DFT results

Task: estimate the HSE06 result for Pb3BiAuSeS4 (space group Cm).
Answer: theoretical minimum direct band gap 1.23 eV

Task: estimate the HSE06 result for KHf2SbS6 (space group C2/m).
Answer: theoretical minimum direct band gap 2.77 eV

Q: What does HSE06 give for SrAgAs (space group P63/mmc)?
A: The theoretical minimum direct band gap is 0.38 eV.

Task: estimate the HSE06 result for PbBi2MgTi2O9 (space group P3c1).
Answer: theoretical minimum direct band gap 3.76 eV, theoretical energy gap including spin-orbit interaction 3.51 eV and ρ 7.76 g cm⁻³

Task: estimate the HSE06 result for PtIr2OsP4Te4 (space group P1).
Answer: theoretical minimum direct band gap 1.73 eV, ρ 10.51 g cm⁻³ and formation energy with respect to competing phases 74 meV atom⁻¹

Task: estimate the HSE06 result for Te3Se (space group P3121).
Answer: theoretical minimum direct band gap 0.56 eV

Task: estimate the HSE06 result for Ca3IrO6 (space group R-3).
Answer: theoretical minimum direct band gap 2.25 eV and theoretical energy gap including spin-orbit interaction 2.06 eV

Q: What does HSE06 give for Hg2As3P (space group P212121)?
A: The theoretical minimum direct band gap is 0.85 eV.

Task: estimate the HSE06 result for K5AlO4 (space group Pbca).
Answer: theoretical minimum direct band gap 3.89 eV

Task: estimate the HSE06 result for RbBa4Zr4N8F (space group I4/mmm).
Answer: theoretical minimum direct band gap 2.11 eV

Task: estimate the r2SCANh result for Cs4TlZr7Ti4Nb7O42 (space group P1).
Answer: theoretical minimum direct band gap 4.66 eV

Task: estimate the HSE06 result for perovskite ScVO3.
Answer: theoretical minimum direct band gap 2.77 eV, ρ 4.66 g cm⁻³ and formation energy with respect to competing phases 49 meV atom⁻¹

Task: estimate the HSE06 result for Mg2HgTe3 (space group P31).
Answer: theoretical minimum direct band gap 1.96 eV

Q: What does HSE06 give for Ca2SnSiO4I2 (space group P-1)?
A: The theoretical minimum direct band gap is 4.26 eV and the theoretical energy gap including spin-orbit interaction is 4.09 eV.

Task: estimate the r²SCAN result for AlSi4C4N (space group Pmn21).
Answer: theoretical minimum direct band gap 1.79 eV

Q: What does r2SCAN+U give for WO3 (tungstic oxide) (space group Fd-3m)?
A: The theoretical minimum direct band gap is 3.48 eV and the theoretical energy gap including spin-orbit interaction is 3.07 eV.
Experimentally, WO3 (P21/c) has a smallest direct gap of 3.5 eV (direct optical gap, photoelectrochemical). Experimentally, WO3 (monoclinic I (γ-WO3), P21/c) has a band gap of 2.79 eV (powder, sheet-like crystals, mainly {002} facets).

Task: estimate the HSE06+D3 result for Li2Ge2Te3 (space group R-3m).
Answer: theoretical minimum direct band gap 1.32 eV, ρ 5.50 g cm⁻³ and formation energy with respect to competing phases 75 meV atom⁻¹

Q: What does HSE06 give for AgP2 (silver diphosphide) (space group P21/c)?
A: The theoretical minimum direct band gap is 1.35 eV.

Q: What does HSE06 give for ordered Ga0.5Al0.5Sb (space group I-42d)?
A: The theoretical minimum direct band gap is 1.58 eV.

Q: What does r2SCAN+rVV10 give for Pb3MgSeS3 (space group I-43m)?
A: The theoretical minimum direct band gap is 1.39 eV.

Task: estimate the HSE06 result for MgBeS2 (space group I-42d).
Answer: theoretical minimum direct band gap 4.16 eV, ρ 2.24 g cm⁻³ and formation energy with respect to competing phases 59 meV atom⁻¹

Task: estimate the HSE06 result for LaTiS3 (space group Pnma).
Answer: theoretical minimum direct band gap 1.25 eV

Task: estimate the HSE06 result for ordered Mg0.5Hg0.5O (space group R-3m).
Answer: theoretical minimum direct band gap 3.68 eV

Task: estimate the HSE06 result for ZnSnP2 (zinc tin diphosphide) (space group Pna21).
Answer: theoretical minimum direct band gap 1.72 eV, ρ 4.48 g cm⁻³ and formation energy with respect to competing phases 9 meV atom⁻¹
Experimentally, ZnSnP2 (chalcopyrite, I-42d) has a band gap of 1.45 eV (300 K, direct, undoped) and a density of 4.527 g/cm³ (X-ray).